First-principles data

## HfZrMo₂O₈ (C222, no. 21)
DFT (r2SCAN) results
total magnetic moment per atom: 0.3 μB per atom

## MnFeNi2P2 (Pmn21), -1% biaxial strain in the (001) plane
DFT (PBEsol) results
total magnetic moment per atom: 0.5 μB per atom

## Fe2Ru3Ni3 (Pmmm), on the lattice of Fe2Co3Ni3
DFT (PBEsol) results
total magnetic moment per atom: 0.7 μB per atom

## full-Heusler VMn₂Si
DFT (PBEsol) results
total magnetic moment per atom: 0.2 μB per atom